{"compound": "low quartz (silicon dioxide)", "system": "zirconium–fluorine complex (ZrSi–FO), charge 0, spin 1/2, about C1 symmetry, nucleus: O with 2 Si at 1.62 Å, 3.32 Å from the atom with the most spin", "method": "r2SCAN on HSE06 geometries", "remark": "this charge is never the stable one", "¹⁷O NQCC [MHz]": -5.07, "net spin within the atom's Voronoi cell [electrons]": 0.025}